Computed values

[DFT (r2SCAN)] HfIr3 [Pm-3m], at 2 GPa: lowest zone-centre optic mode frequency (negative when imaginary) = 134.0 cm^-1